DFT results

1. intermetallic Ho3Zr2Al4 [P63/mcm]: DFT (r2SCAN) ΔH_f -0.36 eV/atom
2. SrPb2BiAuS5 [Cm]: rev-vdW-DF2 mass per unit volume 6.75 g/cm^3
3. OF2 [Imm2]: hybrid DFT (HSE06) computed minimum direct band gap 5.03 eV
4. silver copper oxide AgCu3O2 [R-3m], temperature: 600, bands: hse06, carriers: holes, doping: 19: strained cells' stresses (r²SCAN+U) longitudinal elastic constant c_l (input to AMSET) 102 GPa
5. Ni5Be4Si4 [P-43m]: DFT (r2SCAN) ΔH_f -0.34 eV/atom
6. cobalt palladium oxide Co2Pd3O9 [P-1]: DFT (r2SCAN) highest magnetic moment on any atom 2.54 μ_B, saturation magnetization 0.00 T, E(lowest non-FM order) − E(FM) -33 meV per magnetic atom
7. Ti4Be2C5 [P-3m1]: DFT (r2SCAN) mass per unit volume 4.41 g/cm^3, E_hull (compound itself excluded from the hull) 4 meV/atom, cohesive energy per atom 6.64 eV/atom, Fermi-level density of states 0.11 per eV per atom
8. Cu2SiSe3 [Imm2]: r²SCAN+rVV10 mass per unit volume 5.31 g/cm^3, E_hull (compound itself excluded from the hull) 25 meV/atom, cohesive energy per atom 3.87 eV/atom, Fermi-level density of states 0.05 per eV per atom; vs experimental value: Cu2SiSe3 (β, monoclinic, Cc): density 5.15 g/cm³
9. lithium aluminum fluoride LiAlF4 [P21/c], (11-1) surface plane: r²SCAN+rVV10 ionisation energy 9.64 eV
10. Cr9C7N2 [Immm], (110) surface: DFT (r2SCAN) WF 4.30 eV
11. lutetium scandium selenide LuSc6Se8 [Fm-3m]: DFT (r2SCAN) ΔH_f -1.91 eV/atom
12. AgBi4Rh7SnSe11 [R3], temperature: 300: Boltzmann equation in PET-MAD, on a structure that the potential relaxed and DFT didn't average phonon thermal conductivity at room temperature from Boltzmann transport with an ML potential 3.71 W/mK, MLIP-BTE lattice thermal conductivity κ_L in the best-conducting direction at room temperature 3.83 W/mK, lattice thermal conductivity along the least conductive direction at room temperature (BTE, machine-learned potential) 3.64 W/mK, κ_L anisotropy (max/min) at room temperature from the phonon BTE with an ML potential 1.05, κ_L,avg (300 K, isotopically pure, BTE, MLIP) 3.73 W/mK, average phonon linewidth-to-frequency ratio at room temperature from the Boltzmann transport equation with a machine-learned interatomic potential 0.69 %
13. Zr5TiN6 [P-3m1]: DFT (r2SCAN) net magnetization 0.00 μB/atom
14. mercury tungsten oxide Hg2WO4 [C2/c]: hybrid DFT (HSE06) computed electronic band gap 2.98 eV
15. Ba8Sc3Sb5O24 [Pm-3m]: hybrid DFT (HSE06) computed electronic band gap 2.91 eV
16. Cu12Si3S8 [Fm-3m], element: Si: DFT-PBEsol mean σ_iso(²⁹Si) 484 ppm, range of ²⁹Si NMR shieldings across sites 290 ppm
17. lanthanum palladium arsenide LaPdAs [P63/mmc]: DFT (r2SCAN) ΔH_f -1.40 eV/atom
18. Ti2NbC2N [P-3m1]: DFT (r2SCAN) ΔH_f -1.21 eV/atom
19. lead lutetium oxide Pb4Lu2O7 [Iba2]: DFT (r2SCAN) ΔH_f -2.21 eV/atom
20. VO(AsO4) [P4/n]: r²SCAN+rVV10 mass per unit volume 4.27 g/cm^3, E_hull (compound itself excluded from the hull) -24 meV/atom, cohesive energy per atom 5.05 eV/atom
21. Mg2GeS4 [Cmcm]: hybrid DFT (HSE06) computed minimum direct band gap 3.72 eV
22. BaAu2GeS4 [I222]: DFT (r2SCAN) electron effective mass for density of states calculations 0.35 m_e, m*_DOS,h 0.70 m_e, minimum CB to CB+1 separation ΔE_min around the CBM 1.49 eV, effective electron mass m_n* in the direction of lowest mass 0.28 m_e, effective electron mass m_n* in the direction of largest mass 0.42 m_e, energy separation between the CBM and the opposite-spin conduction band edge 0.00 eV
23. (010)-oriented Ti3SeS5 surface [Pmn21], another cut: r²SCAN+rVV10 surface energy per unit area 0.32 J m-2
24. potassium thallium lanthanum selenide KTl2La3Se6 [P-3m1]: DFT (r2SCAN) bulk modulus B_0 37 GPa